First-principles data

According to HSE06, tetragonal NbW₄Mo₅ [P4/mmm] has a ΔE_f of -0.05 eV per atom.
According to r2SCAN, WIrCu4 [F-43m] has a ΔE_f of 0.13 eV per atom.
At the rev-vdW-DF2 level, monoclinic InGaAlS₃ [Cm] shows a ΔE_f of -0.76 eV per atom.
According to PET-OMAD-S+D3(BJ) (machine-learned potential), trigonal Hf₂SnSSe₅ [P3m1] has a ΔE_f of -1.05 eV per atom.
At the r²SCAN+D3(BJ) level, monoclinic Ca₂USb₂O₁₀ [C2/m] shows a ΔE_f of -2.44 eV per atom.
At the r2SCAN level, monoclinic RhCu₁₁ [C2/m] shows a ΔE_f of 0.00 eV per atom.
At the MS0 level, tetragonal NiRu₄ [I4/mmm] (remark: doubtful: it includes the strain energy of another functional's geometry) shows a ΔE_f of 0.16 eV per atom.
According to HSE06, monoclinic LaY₅As₆ [C2/m] (remark: doubtful: it includes the strain energy of another functional's geometry) has a ΔE_f of -1.81 eV per atom.
According to r2SCAN, tetragonal ordered Sn₀.₈Ge₀.₂Se [I4] has a ΔE_f of -0.35 eV per atom.
At the MACE-MPA-0+D3(BJ) (machine-learned potential) level, HgIn4As4Se [R3m] shows a ΔE_f of -0.19 eV per atom.
At the r2SCAN level, monoclinic CdV₂Se₄ [C2/m] shows a ΔE_f of -0.73 eV per atom.
According to MACE-MPA-0 (machine-learned potential), tetragonal La₂RhAl₄Ge₂ [I4/mmm] has a ΔE_f of -0.76 eV per atom.
According to LDA, rhombohedral SrTl₂As₂ [R3̄m] has a ΔE_f of -0.47 eV per atom.
According to AM05, monoclinic TiRh₂Al₅ [Cm] (remark: doubtful: it includes the strain energy of another functional's geometry) has a ΔE_f of -0.51 eV per atom.
According to r2SCAN, AgNaAl2Te4 [I-4] has a ΔE_f of -0.62 eV per atom.
According to vdW-DF3-opt1, Sc2AlBN4 [P-6m2] (remark: doubtful: it includes the strain energy of another functional's geometry) has a ΔE_f of -0.97 eV per atom.